First-principles data

PBEsol on rescaled r2SCAN geometries gives the V_O–S complex in IrO2 (space group P4_2/mnm) (S coordination: 3 Ir + 1 O) (remark: not checked against measurements) a binding energy of interstitial S to the vacancy (positive if they attract, without zero-point energy) of 5.12 eV and a binding energy of interstitial S to the vacancy (positive if they attract, with zero-point energy from r2SCAN) of 5.14 eV.

r²SCAN gives S trapped at a vacancy of Sc in ScAl (space group Pm-3m) (S next to 7 Sc and 3 Al, one Al atom moved from its own site to a site of Sc) (remark: not checked against measurements) a binding energy of interstitial S to the vacancy (positive if they attract, without zero-point energy) of 0.52 eV and a binding energy of interstitial S to the vacancy (positive if they attract, with zero-point energy) of 0.55 eV.

PBEsol on rescaled r2SCAN geometries predicts that the V_Si–S complex in TaSi2 (space group P6_222) (S coordination: 5 Ta + 7 Si) (remark: not checked against measurements) has a binding energy of interstitial S to the vacancy (positive if they attract, without zero-point energy) of 6.34 eV and a binding energy of interstitial S to the vacancy (positive if they attract, with zero-point energy from r2SCAN) of 6.35 eV.

r2SCAN+rVV10 on rescaled r2SCAN geometries predicts that the V_Mo–S complex in Mo3Si (space group Pm-3n) (S coordination: 6 Mo + 3 Si) (remark: not checked against measurements) has a binding energy of interstitial S to the vacancy (positive if they attract, without zero-point energy) of 5.92 eV and a binding energy of interstitial S to the vacancy (positive if they attract, with zero-point energy from r2SCAN) of 5.95 eV.